Calculated properties

## (109)-oriented tetragonal strontium aluminum silicide Sr3Al10Si2 surface in I4/mmm
r²SCAN results
surface energy: 0.75 J/m2

## trigonal strontium mercury tin phosphide SrHgSn2P2 in P-3m1
r²SCAN+rVV10 results
formation energy per atom: -0.47 eV per atom